Computed values

Q: What does PET-OMat-S (machine-learned potential) give for tetragonal Ti2PtSi2 [No. 127]?
A: The incompressibility is 162 GPa.

Q: What does PBEsol give for rhombohedral sodium metathioantimonite [No. 160] (remark: doubtful)?
A: The average electronic part of the relative permittivity is 9.806 and the long-wavelength refractive index n∞ averaged over polarisation directions is 3.131.

Q: What does LDA give for orthorhombic In4BSb5 [No. 44] (ε_biax = -0.5% in the (001) plane)?
A: The density of electronic states g(E) within roughly 0.2 eV on either side of the Fermi level is 0.049 states/eV per atom.

Q: What does r2SCAN+D3(BJ) give for monoclinic ordered GaBr0.25Cl0.75 [No. 8] (remark: doubtful: it relaxed to a cell whose proportions differ from the given one's by over 8%)?
A: The average electron effective mass is 0.17 m_0.